First-principles data

Task: estimate the DFT-r2SCAN result for a gold-on-copper substitution in Ag3CuF8 (space group R-3m) (1 of 4 replaced).
Answer: lattice constant a 7.470 Å, lattice constant c 9.639 Å, mean distance from the doped site to its 6 nearest neighbours 2.068 Å and change in volume per atom 2.357 %

Task: estimate the DFT-r2SCAN result for KTaO3 (space group Pm-3m).
Answer: lattice constant a 3.996 Å
In experiments on it, a = 3.989 Å (perovskite).

Q: What does DFT-r2SCAN give for Ca2CuAl3 (space group P6_3/mmc)?
A: The lattice constant a is 5.619 Å, the lattice constant c is 8.773 Å, the density is 3.111 g/cm³, the mean distance to the nearest neighbour is 2.871 Å and the shortest distance between two atoms is 2.712 Å.

Task: estimate the DFT-r2SCAN result for a silicon-on-phosphorus substitution in ordered InP0.25As0.75 (space group Pm) (1 of 4 replaced).
Answer: lattice constant a 7.037 Å, lattice constant b 4.278 Å, lattice constant c 7.404 Å, mean distance from the doped site to its 4 nearest neighbours 2.570 Å and change in volume per atom 0.375 %

Task: estimate the DFT-r2SCAN result for In3Ga2Al2Sb7 (space group Cm).
Answer: lattice constant a 7.749 Å, lattice constant b 4.474 Å and lattice constant c 25.72 Å

Q: What does DFT-r2SCAN give for HfTi5V2N4 (space group Pm)?
A: The lattice constant a is 6.879 Å, the lattice constant b is 3.018 Å and the lattice constant c is 7.049 Å.

Task: estimate the DFT-r2SCAN result for a tin-on-silicon substitution (next to 5 Si, 1 Ta and 4 W) in TaW2Mo2Si10 (space group I4/mmm) (doped with 10% tin).
Answer: lattice constant a 3.248 Å, lattice constant c 40.50 Å, mean distance from the doped site to its 10 nearest neighbours 2.871 Å and change in volume per atom 4.733 %

Task: estimate the DFT-PBEsol result for a (100)-oriented slab of CaRuCuSi2 (ca. 8 Å thick).
Answer: lattice constant a 3.980 Å, lattice constant b 10.10 Å, mean distance to the nearest neighbour 2.455 Å and height between the outermost atoms 6.356 Å

Q: What does DFT-r2SCAN give for an arsenic-on-silicon substitution in Ti2RhSi2 (space group P4/mbm) (1 of 12 replaced)?
A: The lattice constant a is 6.120 Å, the lattice constant c is 3.894 Å, the mean distance from the doped site to its 9 nearest neighbours is 2.593 Å and the change in volume per atom is 0.453 %.

Task: estimate the DFT-HSE06 result for InAl4AsSb4 (space group Imm2).
Answer: lattice constant a 4.357 Å, lattice constant b 21.68 Å, lattice constant c 6.149 Å, density 4.488 g/cm³, mean distance to the nearest neighbour 2.606 Å and mean distance from Sb to its 4 nearest neighbours 2.688 Å

Q: What does DFT-r2SCAN give for Fe3Ni5 (space group Cmmm)?
A: The lattice constant a is 7.062 Å, the lattice constant b is 7.110 Å and the lattice constant c is 3.512 Å.

Q: What does DFT-r2SCAN give for a ruthenium-on-rhodium substitution (site 1 of 2) in Rh3Ni2CuAl6 (space group C2/m) (1 of 9 replaced)?
A: The lattice constant a is 8.345 Å, the lattice constant b is 5.868 Å, the lattice constant c is 6.617 Å, the mean distance from the doped site to its 8 nearest neighbours is 2.542 Å and the change in volume per atom is -0.073 %.

Task: estimate the DFT-r2SCAN result for K substituting for Sr in Sr2CuSi2O7 (space group P-421m) (1 in 8).
Answer: lattice constant a 8.079 Å, lattice constant c 5.115 Å, mean distance from the doped site to its 8 nearest neighbours 2.853 Å and change in volume per atom 0.176 %

Task: estimate the DFT-r2SCAN result for a lead-on-indium substitution in Ti2In (space group I4/mmm) (1 of 9 replaced).
Answer: lattice constant a 3.358 Å, lattice constant c 9.802 Å, mean distance from the doped site to its 14 nearest neighbours 3.101 Å and change in volume per atom 0.341 %

Q: What does DFT-r2SCAN give for a zirconium-on-hafnium substitution (site 1 of 3) in Hf6TiN7 (space group R-3m) (doped with 5.56% zirconium)?
A: The lattice constant a is 3.181 Å, the lattice constant c is 54.34 Å, the mean distance from the doped site to its 6 nearest neighbours is 2.282 Å and the change in volume per atom is 0.201 %.

Task: estimate the DFT-r2SCAN result for CuAlSnSe4 (space group Imma).
Answer: lattice constant a 7.560 Å, lattice constant b 7.682 Å and lattice constant c 10.76 Å

Q: What does r2SCAN+D3(BJ) give for InGa3Te3S (space group Cm)?
A: The lattice constant a is 6.965 Å, the lattice constant b is 4.027 Å, the lattice constant c is 16.78 Å, the density is 5.214 g/cm³, the mean distance to the nearest neighbour is 2.566 Å and the mean distance from In to its 4 nearest neighbours is 2.574 Å.

Task: estimate the DFT-r2SCAN result for Nb4GeC2Sb (space group P-6m2).
Answer: lattice constant a 3.321 Å and lattice constant c 12.69 Å

Q: What does DFT-r2SCAN give for Au8Al3 (space group R-3c)?
A: The lattice constant a is 7.775 Å and the lattice constant c is 42.26 Å.
Experimentally, Au8Al3 (R-3c) has a = 7.71, c = 41.9 Å (hexagonal axes).

Q: What does DFT-HSE06 give for Te substituting for Br (next to 5 Cs and 1 Rb) in Cs3RbBr4 (space group Cmmm) (1 in 16)?
A: The lattice constant a is 10.40 Å, the lattice constant b is 14.60 Å, the lattice constant c is 5.125 Å, the mean distance from the doped site to its 6 nearest neighbours is 3.784 Å and the change in volume per atom is 1.564 %.

Task: estimate the DFT-r2SCAN result for Ti2NiAl (space group I4/mmm).
Answer: lattice constant a 4.141 Å and lattice constant c 13.54 Å

Task: estimate the DFT-PBEsol result for TaMn2Ge (space group P4/mmm).
Answer: lattice constant a 4.086 Å and lattice constant c 3.069 Å

Q: What does DFT-r2SCAN give for a bromine-on-sulfur substitution (next to 1 Ag, 1 In and 2 Sb) in AgInSbS4 (space group Imma) (1 of 16 replaced)?
A: The lattice constant a is 7.718 Å, the lattice constant b is 7.693 Å, the lattice constant c is 11.18 Å, the mean distance from the doped site to its 4 nearest neighbours is 2.961 Å and the change in volume per atom is 2.160 %.

Q: What does DFT-PBEsol give for a chlorine-on-nitrogen substitution in Co4N (space group Pm-3m) (1 of 8 replaced)?
A: The lattice constant a is 3.691 Å and the change in volume per atom is 1.711 %.

Task: estimate the r2SCAN+D3(BJ) result for a sulfur-on-nitrogen substitution (site 2 of 3) in Al2B4N5P (space group P1) (1 of 15 replaced).
Answer: lattice constant a 4.920 Å, lattice constant b 4.927 Å, lattice constant c 7.124 Å, mean distance from the doped site to its 3 nearest neighbours 1.834 Å and change in volume per atom 4.043 %

Q: What does r2SCAN+rVV10 give for a tellurium-on-selenium substitution (site 6 of 6) in TiMo2Se6 (space group P3m1) (1 of 24 replaced)?
A: The lattice constant a is 3.373 Å, the lattice constant c is 19.45 Å, the mean distance from the doped site to its 3 nearest neighbours is 2.708 Å and the change in volume per atom is 1.157 %.

Task: estimate the DFT-r2SCAN result for an aluminum-on-indium substitution (site 1 of 5) in In5GaAs4Sb2 (space group Pmm2) (1 of 10 replaced).
Answer: lattice constant a 4.350 Å, lattice constant b 4.352 Å, lattice constant c 18.44 Å, mean distance from the doped site to its 4 nearest neighbours 2.501 Å and change in volume per atom -1.861 %

Q: What does DFT-PBEsol give for AgBSe2 (space group P1)?
A: The lattice constant a is 4.446 Å, the lattice constant b is 7.270 Å and the lattice constant c is 7.273 Å.

Q: What does DFT-r2SCAN give for a chlorine-on-sulfur substitution (next to 3 Cu and 1 Ge) in Cu2GeS3 (space group Imm2) (1 of 15 replaced)?
A: The lattice constant a is 3.848 Å, the lattice constant b is 11.12 Å, the lattice constant c is 5.237 Å, the mean distance from the doped site to its 4 nearest neighbours is 2.555 Å and the change in volume per atom is 2.046 %.

Task: estimate the DFT-r2SCAN result for a nickel-on-platinum substitution (site 1 of 3) in monoclinic Pt3Si (1 of 24 replaced).
Answer: lattice constant a 7.704 Å, lattice constant b 7.811 Å, lattice constant c 5.373 Å, mean distance from the doped site to its 2 nearest neighbours 2.357 Å and change in volume per atom -1.141 %

Q: What does DFT-r2SCAN give for As substituting for Se (site 2 of 2) in Zn4SSe3 (space group P-4m2) (1 in 12)?
A: The lattice constant a is 3.933 Å, the lattice constant c is 11.31 Å, the mean distance from the doped site to its 4 nearest neighbours is 2.408 Å and the change in volume per atom is -0.156 %.

Task: estimate the r2SCAN+rVV10 result for Fe substituting for Pt in ZrPtS3Te (space group P3m1) (1 in 4).
Answer: lattice constant a 3.688 Å, lattice constant c 11.67 Å, mean distance from the doped site to its 6 nearest neighbours 2.561 Å and change in volume per atom -0.379 %